Computed values

In3GaPSb3 [R3m, rhombohedral] was studied in MS1, where its DOS near EF (about ±0.4 eV) equals 0.053 states/eV per atom.

Within HSE06, the neutral Rh(Ga) defect (5-fold site) in LaRhGa3 [I4mm, tetragonal] (25-atom simulation cell) is found to have a DOS near EF (about ±0.4 eV) of 0.462 states/eV per atom.